Computed values

Compound, Case, Theory, Remark, Result
reaction chd* → cyclo[CH2CHCHCHCHCH]* + H* on Mo(110) precovered with 5.3 Br per nm², "1.12 nm² cell, chd: 1,3-cyclohexadiene", RPBE//rev-vdW-DF2, "the layer rearranges into a higher form than its reference, and a lower one may exist", "ΔΔE_TS (covered − clean, each vs. gas phase) 1.69 eV"
hexagonal GaN, "defect pair of a missing N atom and substitutional S on the N site, charge +1, spin 1/2, about C1 symmetry, nucleus: Ga with 4 N at 1.94 to 1.95 Å, 3.16 Å from the atom with the most spin", HSE, the isotropic part lacks core polarization, "A_iso(⁶⁹Ga) 53.5 MHz; b(⁶⁹Ga) (axial hf term, A∥ = a + 2b) 4.02 MHz"